Computed values

HSE06 predicts that oxygen vacancy (V_O) in the vicinity of the Al<sub>2</sub>O<sub>3</sub>/Si(001) interface (2.3 Å into the amorphous Al2O3 from interface 2, the lower (001) face of Si against Al2O3, at a site bonded to 3 Al, Fermi level at the VBM of Si, against O2 molecules) (remark: one site in one model; not converged with the cell's size; a lower structure may be missing; not checked against measurements) has a ΔE<sub>f</sub>, charge state +2 of 4.08 eV.
rev-vdW-DF2 gives Si3H8 adsorbed on Si-terminated MnP-type RhSi(011) (axes b < a < c) precovered with 4.4 CH2CHCH2 per nm² (1.58 nm² cell) (remark: this method missed its lab check on clean surfaces; an adsorbed state may be short-lived; it may split as it lands; it binds differently on the clean surface) an adsorption energy difference from the bare surface (positive if weaker) of 0.67 eV.
r²SCAN+rVV10 predicts that a bilayer of GaSe-type Ga2SSe (Se-Ga-Ga-S from the bottom) on ZrS2 sliding from AbC AccA to AbC BaaB stacking (anion positions in capital letters, lowest plane first, strained to remove the lattice mismatch) (remark: not checked against measurements; the shear stress is rough) has an interlayer shear strength (τ<sub>max</sub>) starting from AbC AccA stacking of 338 MPa.
HSE06 on r²SCAN geometries gives an O atom (bonded to 3 In at 2.06 to 2.35 Å) in amorphous In<sub>2</sub>O<sub>3</sub> (no defects, quench #5) (remark: such values missed their lab check; a learned potential made the glass) an oxygen-17 quadrupolar coupling C_Q of 5.16 MHz.